We ran r2SCAN on a Zn atom (bonded to 4 O; 3.97 Å from the defect) at an O vacancy holding one H (charge +1; as H on metal; the missing O was bonded to 4 Zn; nearest metals Zn at 1.9 Å, Zn at 1.9 Å, Zn at 2.4 Å, Zn at 3.1 Å and Zn at 3.2 Å) in amorphous In-Zn oxide (In:Zn = 1:2) (remark: such values missed their lab check; a learned potential made the glass) and found that its QCC C_Q for Zn-67 is 24.9 MHz and its EFG tensor asymmetry is 0.49. We ran HSE06 on r2SCAN geometries on a Zn atom (bonded to 4 O; 3.61 Å from the defect) at interstitial H (charge -1; as H on metal; nearest metals Ga at 1.6 Å, Zn at 1.7 Å, Zn at 2.8 Å, Ga at 3.1 Å and Zn at 3.4 Å) in amorphous Ga-Zn mixed oxide with a molar Ga-to-Zn ratio of 1:2 (remark: such values missed their lab check; a learned potential made the glass; usually not the lowest form at this charge; includes a lasting rearrangement of the glass) and found that its QCC C_Q for Zn-67 is -12.9 MHz. We ran r2SCAN on a Zn atom (bonded to 4 O; 3.65 Å from the defect) at interstitial H (charge -1; as H on metal; nearest metals Zn at 1.7 Å, Ga at 1.8 Å, Zn at 2.2 Å, Zn at 3.0 Å and Zn at 3.1 Å) in amorphous Ga-Zn mixed oxide with a molar Ga-to-Zn ratio of 1:5 (remark: such values missed their lab check; a learned potential made the glass; usually not the lowest form at this charge) and found that its QCC C_Q for Zn-67 is 25.0 MHz and its EFG tensor asymmetry is 0.50.